Q: What does PBEsol on r2SCAN+rVV10 geometries give for perovskite SrTiO3:La,Al (1 La_Sr + 1 Al_Ti per 4 f.u.) (lowest arrangement found, (111) film at -2% biaxial strain, space group P1, pseudocubic axes a ≤ b ≤ c) (remark: not checked against measurements; for one orientation of the dopants)?
A: The average BEC of O along a is -2.89 e, the average Z*_bb(O) is -2.97 e and the mean Born effective charge Z*_cc of O is -2.96 e.